AuPd2CoSn2 (P3m1, no. 156)
functional: r²SCAN
formation energy: -0.13 eV per atom

HfTi4S10 (P-3m1, no. 164), -1.5% biaxial strain in the (0001) plane
functional: r2SCAN+D3(BJ)
lattice constant a: 3.402 Å
lattice parameter c: 28.75 Å
D_calc: 3.979 g/cm^3
mean nearest-neighbour distance: 2.430 Å
minimum distance from Hf to its nearest neighbors: 2.488 Å
longest Hf bond length in the first coordination shell: 2.488 Å

Sc4As3N (Pm-3m, no. 221)
functional: PET-OMat-S (machine-learned potential)
volume per atom: 18.6 A^3/atom

Ga7AlTe8 (P3m1, no. 156)
functional: vdW-DF2
formation energy: -0.40 eV per atom